Computed values

[DFT-LDA] AlRuAuCo (Pmmm), pressure: 9 GPa: density of states within about 0.2 eV of the Fermi energy = 1.222 states/eV per atom, average Fermi velocity = 2.140 10⁵ m/s, spin polarization near the Fermi level = -45.49 %, largest local magnetic moment (spin contribution) = 1.333 μ_B
[rev-vdW-DF2] Sb₂RuCoO₆ (P4mm), pressure: 1 GPa: density of states within about 0.2 eV of the Fermi energy = 0.549 states/eV per atom, spin polarization near the Fermi level = -35.37 %, largest local magnetic moment (spin contribution) = 2.022 μ_B
[DFT (PBE)] Ti₃ScN₄ (Pm-3m), (001)-plane biaxial strain: -2%: density of states within about 0.2 eV of the Fermi energy = 0.368 states/eV per atom, elastic strain energy = 16.66 meV atom⁻¹, average in-plane stress (σxx + σyy)/2 (tensile > 0) = -13.64 GPa
[revTPSS] RuTa (P4/mmm): density of states within about 0.2 eV of the Fermi energy = 0.981 states/eV per atom, average Fermi velocity = 4.957 10⁵ m/s
[DFT (PBEsol)] niobium(IV) oxide (NbO₂) (I4₁/amd), [001] axis strained uniaxially by -1.5%: density of states within about 0.2 eV of the Fermi energy = 0.243 states/eV per atom, elastic strain energy = 2.619 meV atom⁻¹, σ_uniaxial (tensile > 0) = -4.381 GPa
[LDA (VWN)+SOC] β-MgPd3 (Pm-3m): density of states within about 0.2 eV of the Fermi energy = 0.943 states/eV per atom
[DFT (PBE)] Zn₂SrSb₂ (P-3m1), pressure: 8 GPa (remark: doubtful): density of states within about 0.2 eV of the Fermi energy = 0.046 states/eV per atom
[WC] OsNbLi₂N₆ (R-3), lattice fixed to that of Li₂NbOsO₆: density of states within about 0.2 eV of the Fermi energy = 0.860 states/eV per atom